When SiPN3 (Cc) is calculated with HSE06, the calculated least direct gap is 5.84 eV.